First-principles data

Task: estimate the r2SCAN0 result for CaAgAuSiS4 (C2).
Answer: theoretical band gap 2.59 eV

Q: What does HSE give for TiSi3O8 (P3m1)?
A: The theoretical band gap is 6.13 eV.

Task: estimate the HSE result for the Y4Ge2N(001) surface (I4/mmm) (t_film = 7.5 Å).
Answer: theoretical band gap 0.00 eV

Task: estimate the HSE result for the scandium palladium germanide Sc2Pd2Ge (C2/c).
Answer: theoretical band gap 0.00 eV